Simulation summary

r2SCAN+rVV10 run on pristine W(110), surface W atom (bonded to 10 W, and to B and 2 Cl of the adsorbate; 0.2 Å above the adsorbate-free surface's top heavy atom) beside reacted BCl3 (split into BCl (on W) and 2 × Cl (on W)), adsorbed at a surface density of 0.88 × 10¹⁴ per cm² (remark: other products may be lower) finished: minimum W–W bond length = 2.72 Å, longest W–W bond = 3.29 Å, interatomic distance of the W-B bond (substrate to adsorbate) = 2.54 Å, interatomic distance of the W-Cl bond (substrate to adsorbate) = 2.61 Å